Simulation summary

r²SCAN+rVV10//rev-vdW-DF2 predicts that BF3/Mo(111) (remark: the same calculation in rev-vdW-DF2 missed its lab check on binding energies) has a harmonic ΔG_ads at 200 °C, 10 Pa of -0.29 eV, a harmonic ΔG_ads at 300 °C, 10 Pa of -0.04 eV and a harmonic ΔG_ads at 400 °C, 10 Pa of 0.20 eV.